Calculations on YFe4In in F-43m, cubic with r2SCAN yield a 5p-projected electron count per In site in the occupied bands of 2.7 and an occupied In 5p band center relative to the Fermi level of -2.91 eV.